Calculated properties

Formula; Symmetry; Functional; E_form [eV/atom]
CuPS; Pnma; DFT (r2SCAN); -0.30